DD-RSH-CAM gives interstitial Na in α-GeTe (R3m) a shortest Na–Te separation, defect charge +1 of 2.84 Å.